Calculated properties

PdNi3 in R-3m, #166, (10-10) face, 4.4 Å slab / r2SCAN / magnetization M 0.74 μB/atom
CaSnZn2O4 in Pmm2, #25 / SOGGA / E_form -1.65 eV/atom
Hf2ZrN in Pnna, (110) surface, 9.4 Å film / r2SCAN / surface energy γ 2.24 J m⁻²
orthorhombic SrSnO3 in Pnma, #62, H(O) defect (4-fold site), site fraction 1/24 / HSE06 / calculated maximum gap around the Fermi energy 3.662 eV / calculated gap between the highest occupied and lowest unoccupied levels 0.000 eV; vs expt.: undoped SrSnO3 (Pnma): band gap = 3.93 eV
HgP2 in Pna21, #33, (100) face, 14.7 Å slab / HISS / calculated minimum vertical band gap 2.392 eV
KNaC2 in Pnma, #62, (010) face, 8.2 Å slab / r2SCAN / calculated minimum vertical band gap 4.037 eV
La5Ru2Zn in Fmmm / r2SCAN / a-axis length 11.26 Å / cell length b 11.26 Å / lattice parameter c 14.03 Å
Cu2HfS3 in P21/m, #11 / r2SCAN (remark: doubtful) / m_e* 1.00 m₀
CsYSnCl6 in P312, #149, (11-20) face, 10.8 Å slab / HSE06 / calculated minimum vertical band gap 4.700 eV
Hf5Rh4Cu in P4/mmm, #123, (110) face, 6.9 Å slab / HSE06 / work function Φ 4.09 eV
Ti3MnPd4 in P4/mmm, #123 / PET-OMat-S (machine-learned potential) / E_form -0.53 eV/atom
MgScZn3 in P21/m, #11 / PBEsol / mean density of states in a window of roughly ±0.4 eV centred on E_F 0.515 states/eV per atom
Y2PdGa2 in C2/m, (010) surface, 4.3 Å film / PET-OMat-S (machine-learned potential) / surface energy γ 1.20 J m⁻²
TaRu5 in C2/c, #15, neutral Ta(Ru) defect (next to 10 Ru and 2 Ta), 36-atom supercell, Ru-rich conditions / r2SCAN / E_f 0.06 eV
Pd8Zn2As in Immm, #71, (001) face, 19.7 Å slab / r2SCAN / calculated VBM–CBM gap 0.00 eV
BaRh3Ge2 in P6/mmm, #191, As(Ge) defect, site fraction 1/12 / r2SCAN / a-axis length 5.871 Å / lattice parameter c 3.678 Å / average distance from the dopant site to its 6 nearest neighbors 2.486 Å / lattice volume change on a per-atom basis 0.035 %